Computed values

Task: estimate the LDA+SOC result for rock salt HfC in Fm$\bar{3}$m (+1% (111) biaxial strain).
Answer: density of states within about 0.2 eV of the Fermi energy 0.143 states/eV per atom

Task: estimate the PBEsol+SOC result for MgSc$_2$Ag in Fm$\bar{3}$m (with the lattice vectors of MgY$_2$Ag).
Answer: density of states within about 0.2 eV of the Fermi energy 1.285 states/eV per atom and ⟨v$_F$⟩ 2.604 10⁵ m/s

Q: What does LDA give for Sc2MoSi5 in I4mm?
A: The density of states within about 0.2 eV of the Fermi energy is 0.553 states/eV per atom.

Task: estimate the LDA result for Sc$_4$CO in P2/m (remark: doubtful: the cells may differ in a second way, such as a distortion that only some of them made, so their differences needn't come from the stated change).
Answer: density of states within about 0.2 eV of the Fermi energy 1.009 states/eV per atom

Q: What does r²SCAN give for Au4Sc in I4/m?
A: The density of states within about 0.2 eV of the Fermi energy is 0.266 states/eV per atom, the directionally averaged bare plasma frequency is 4.768 eV, the Drude plasma frequency for light polarized in the basal plane is 4.786 eV, the ω$_p$ ∥ c is 4.731 eV, the direction-averaged resistivity scaling figure of merit (ρ$_{0λ}$) is 16.22 10⁻¹⁶ Ω m² and the resistivity–mean free path product in the basal plane is 16.54 10⁻¹⁶ Ω m².

Task: estimate the PBEsol result for Y$_4$O in Pm$\bar{3}$m (with the lattice vectors of La$_4$O).
Answer: density of states within about 0.2 eV of the Fermi energy 1.398 states/eV per atom

Task: estimate the LDA result for HgGeS in P3m1 (-2.4% (0001) biaxial strain).
Answer: density of states within about 0.2 eV of the Fermi energy 0.074 states/eV per atom, energy relative to the unstrained structure 2.803 meV atom⁻¹ and average of the two in-plane principal stresses (tension taken as positive) -0.887 GPa

Q: What does r²SCAN give for MgGa in P$\bar{6}$m2?
A: The density of states within about 0.2 eV of the Fermi energy is 0.342 states/eV per atom and the ⟨v$_F$⟩ is 12.77 10⁵ m/s.

Task: estimate the mBEEF result for ScZrRuZn in F$\bar{4}$3m.
Answer: density of states within about 0.2 eV of the Fermi energy 0.674 states/eV per atom

Q: What does rev-vdW-DF2 give for TiTaCo$_2$Si$_2$ in Amm2 (-2.4% (010) biaxial strain)?
A: The density of states within about 0.2 eV of the Fermi energy is 0.846 states/eV per atom, the energy relative to the unstrained structure is 5.246 meV atom⁻¹ and the average of the two in-plane principal stresses (tension taken as positive) is -2.087 GPa.

Q: What does r²SCAN give for WC2 in R-3m (on the lattice of WB2)?
A: The density of states within about 0.2 eV of the Fermi energy is 0.375 states/eV per atom.

Task: estimate the r²SCAN result for FeNiSi$_8$ in Cmmm.
Answer: density of states within about 0.2 eV of the Fermi energy 0.200 states/eV per atom, G$_{VRH}$ 92.04 GPa, Young's modulus E in the Hill approximation 228.2 GPa, Poisson's ratio (Hill) 0.240, longitudinal wave velocity of the polycrystalline aggregate 8.213 km/s and aggregate shear-wave velocity V$_S$ 4.805 km/s

Task: estimate the r²SCAN result for YNi$_2$Zn$_4$ in I4/mmm.
Answer: density of states within about 0.2 eV of the Fermi energy 0.464 states/eV per atom

Task: estimate the r2SCAN+rVV10 result for MoPtNi$_2$ in Pmm2.
Answer: density of states within about 0.2 eV of the Fermi energy 0.756 states/eV per atom, ⟨v$_F$⟩ 3.777 10⁵ m/s, directionally averaged bare plasma frequency 5.298 eV, direction-averaged resistivity scaling figure of merit (ρ$_{0λ}$) 8.343 10⁻¹⁶ Ω m² and ΔE (vs. I$\bar{4}$m2 phase) 60.92 meV atom⁻¹

Task: estimate the rSCAN result for HfGeAs in P4/nmm.
Answer: density of states within about 0.2 eV of the Fermi energy 0.321 states/eV per atom

Q: What does r2SCAN+SOC give for Y$_3$In$_2$Al in P4/mmm?
A: The density of states within about 0.2 eV of the Fermi energy is 0.579 states/eV per atom.